First-principles data

formula; space group; system; theory; remark; result; measured
NaTbSe2; R-3m; (10-14)-oriented surface; HSE06, as a correction to r2SCAN+rVV10; "about 1.8 eV less on a face of like energy; 4f levels left out"; "E_vac − E_VBM (HSE06) 5.49 eV; electron affinity χ calculated with HSE06 2.90 eV"; -
BeO; Pm-3n; (110)-oriented surface; HSE06, as a correction to r2SCAN+rVV10; -; "E_vac − E_VBM (HSE06) 8.33 eV; electron affinity χ of the lowest-energy surface calculated with HSE06 1.25 eV"; BeO (P63mc): electron affinity = 1.5 eV
tapiolite-(Mn) (MnTa2O6); -; (110)-oriented surface; HSE06, as a correction to r2SCAN+U+rVV10; -; "E_vac − E_VBM (HSE06) 7.35 eV; electron affinity χ of the lowest-energy surface calculated with HSE06 4.18 eV"; -
TlAlI4; P21/c; (011) surface; HSE06, as a correction to r2SCAN+rVV10; about 0.3 eV less on a face of like energy; "E_vac − E_VBM (HSE06) 7.00 eV; electron affinity χ calculated with HSE06 2.73 eV"; -